1. a free-standing (111) film of 5 cation layers cut from polar orthorhombic (Pca21) ZrO2, polar axis c, with 3 HCl taken up on each face per 46 Å² cell: r2SCAN+rVV10 (remark: not checked against measurements; it may have no barrier to the lower form; only metastable) mean bond length of Cl bound to 1 cation (at the polarization's positive face) 2.59 Å, mean Bader charge of Cl bound to 1 cation (at the polarization's positive face) -0.71 e, mean bond length of Cl bound to 2 cations (at the polarization's positive face) 2.72 Å, mean Bader charge of Cl bound to 2 cations (at the polarization's positive face) -0.70 e, mean bond length of Cl bound to 3 cations (at the polarization's positive face) 2.72 Å, mean Bader charge of Cl bound to 3 cations (at the polarization's positive face) -0.68 e
2. free-standing (100) slab of tetragonal (P42/nmc) HfO2 with 8 cation layers, 1 oxygen per 37 Å² of each face exchanged for 2 chlorine apiece, indices for lattice parameters 3.6, 3.6 and 5.2 Å: r2SCAN+rVV10 (remark: not checked against measurements; it may have no barrier to the lower form; only metastable) mean bond length of Cl bound to 1 cation (at the surface) 2.42 Å, mean Bader charge of Cl bound to 1 cation (at the surface) -0.66 e, mean bond length of O bound to 3 cations (at the surface) 2.07 Å, mean Bader charge of O bound to 3 cations (at the surface) -1.29 e